First-principles data

formula  case  functional  remark  C_Q (e²qQ/h) of ¹⁷O [MHz]  EFG asymmetry parameter η
underdense amorphous InGaZnO4 of density 5.53 g/cm³  O atom (bonded to 1 Ga and 2 Zn; 3.32 Å from the defect) at interstitial H (charge +1; as a hydroxyl; nearest metals Zn at 2.3 Å, Ga at 2.5 Å, In at 2.6 Å, Zn at 2.8 Å and In at 2.9 Å)  r2SCAN  such values missed their lab check; a learned potential made the glass  4.83  0.29